Calculations on the Sr_Zr–Ta_Zr pair in monoclinic zirconium dioxide (charge -2, spin 1/2, about C1 symmetry, nucleus: Sr with 7 O at 2.29 to 2.48 Å, part of the defect, 3.36 Å from the atom with the most spin) with HSE06 (remark: the isotropic part lacks core polarization) yield a smallest-magnitude principal value of the ⁸⁷Sr hyperfine tensor of 0.02 MHz, a ⁸⁷Sr hyperfine principal value A2 (ordered by magnitude) of 0.04 MHz and a ⁸⁷Sr principal hyperfine coupling constant of largest magnitude of -0.32 MHz. Calculations on the La_Zr–Sr_Hf pair in HZO [Pc] (polar orthorhombic phase, Hf and Zr in alternate (001) planes, charge 0, spin 1/2, about C1 symmetry, nucleus: Sr with 8 O at 2.31 to 3.11 Å, part of the defect, 5.73 Å from the atom with the most spin) with HSE06 (remark: the defect's images may have set the spin's place; the isotropic part lacks core polarization) yield a smallest-magnitude principal value of the ⁸⁷Sr hyperfine tensor of -0.04 MHz, a ⁸⁷Sr hyperfine principal value A2 (ordered by magnitude) of 0.05 MHz and a ⁸⁷Sr principal hyperfine coupling constant of largest magnitude of 0.06 MHz. Calculations on the Sr_Hf–Sr_Hf pair in ferroelectric orthorhombic hafnia (charge -1, spin 1/2, about C1 symmetry, nucleus: Sr with 8 O at 2.31 to 3.12 Å, part of the defect, 3.35 Å from the atom with the most spin) with HSE06 (remark: the electron may be partly the host's own; the isotropic part lacks core polarization) yield a smallest-magnitude principal value of the ⁸⁷Sr hyperfine tensor of 0.07 MHz, a ⁸⁷Sr hyperfine principal value A2 (ordered by magnitude) of 0.08 MHz and a ⁸⁷Sr principal hyperfine coupling constant of largest magnitude of -0.09 MHz. With HSE06, we obtain for the F_O–Mg_Ti pair in antiferrodistortive STO (charge 0, spin 1/2, on the O site with 4 Sr and 2 Ti at a mean 2.49 Å, about C1 symmetry, nucleus: Sr with 11 O at 2.61 to 2.92 Å and 1 F at 2.97 Å, 2.72 Å from the atom with the most spin) (remark: this charge is never the stable one; some of the distortion may be the host's own; the isotropic part lacks core polarization) a smallest-magnitude principal value of the ⁸⁷Sr hyperfine tensor of 2.63 MHz, a ⁸⁷Sr hyperfine principal value A2 (ordered by magnitude) of 3.81 MHz and a ⁸⁷Sr principal hyperfine coupling constant of largest magnitude of 3.99 MHz.